Formula	Symmetry	Functional	Remark	Formation energy [eV/atom]
monoclinic GeSn₂N₄	Pm, No. 6	PBE	doubtful: it includes the strain energy of another functional's geometry	0.27
orthorhombic MnFePtNi₉	Amm2, No. 38	PET-OMat-S (machine-learned potential)	-	-0.09
Fe15Co	Pm-3m	PBE	doubtful: it includes the strain energy of another functional's geometry	0.00
hexagonal YFe₂	P6₃/mmc, No. 194	SevenNet-l3i5 (machine-learned potential)	-	-0.11